Calculated properties

Formula	Symmetry	System	Theory	Remark	Surface energy γ [J/m^2]
monoclinic ZnCu2SiS3Se(010) surface	Cm	7.4 Å thin film	PET-MAD-S 1.6 (machine-learned potential)	-	0.6
SrUO4	R-3m	(11-20) surface, 7.8 Å film	HSE06	-	0.8
trigonal NiCo3Rh2(11-20) surface	P3m1	6.4 Å thin film	SevenNet-0 (machine-learned potential)	-	2.1
rhombohedral dibarium nitride(11-20) surface	R-3m	3.9 Å thin film	PBEsol	-	0.2
Rb2P2MnS6	P21/c	(010) surface, 12.2 Å film	MACE-MPA-0 (machine-learned potential)	-	0.1
double perovskite TiNiLa2O6(010) surface	-	5.5 Å thin film	HSE06	-	1.1
cubic InCu2Mg(110) surface	Fm-3m	8.9 Å thin film	r²SCAN	-	0.9
orthorhombic Sc3P2(010) surface	Pnma	7.5 Å thin film	WC	doubtful: it includes the strain energy of another functional's geometry	1.8
monoclinic SnTl2HgI4(010) surface	C2/m	4.6 Å thin film	HSE06	-	0.1
Mn4Fe2PtNi3	P4mm	(110) surface, 8.1 Å film	PBEsol	doubtful: the cells may be in different spin or electronic states, so their differences needn't come from the stated change	2.2
NaCl-type ruthenium monohydride(110) surface	-	8.4 Å thin film	HISS	doubtful: it includes the strain energy of another functional's geometry	2.4
Sc3S2	R-3m	(11-20) surface, 5.3 Å film	MACE-MPA-0 (machine-learned potential)	-	1.0
tetragonal RhIr2(001) surface	I4/mmm	11.4 Å thin film	r²SCAN	-	3.2
orthorhombic RbSb(001) surface	P212121	19.1 Å thin film	optB86b-vdW	doubtful: it includes the strain energy of another functional's geometry	0.2
WRu2Zn	Fm-3m	(110) surface, 4.3 Å film	BLYP	doubtful: it includes the strain energy of another functional's geometry	1.7
Sc3Rh2Al	P4/mmm	(110) surface, 9.1 Å film	HISS	doubtful: it includes the strain energy of another functional's geometry	1.7